DFT results

Compound	Space group	Method	Calculated band gap E_g [eV]
K2BaMgP2	P-4m2, tetragonal	HSEsol	1.07
ZnSc2ZrN4	I-4, tetragonal	PBEsol0	4.42